## gas-phase protolysis NiCp2 + CH3CH2OH → Ni(CH3CH2O)Cp + CpH
PW6B95-D3(BJ)//ωB97X-D3(BJ) results
remark: the same calculation in ωB97M-V missed its lab check on activation energies
activation enthalpy at 298 K (from separated reactants, triplet path): 98.3 kJ/mol

## zinc-blende SeZn, lithium substitutional on zinc (Li(Zn)), charge -1
r2SCAN results
Bader charge of Se (mean over 4 atoms 2.5 Å from the defect's centre): -0.89 e
Bader charge of Zn (mean over 12 atoms 4.0 Å from the defect's centre): 0.80 e